Simulation summary

r2SCAN meta-GGA run on YZr3Zn8 (P3m1) finished: ΔE_f = -0.3 eV atom⁻¹
r2SCAN meta-GGA run on Nb3Mo2Rh (Cmmm) finished: ΔE_f = -0.2 eV atom⁻¹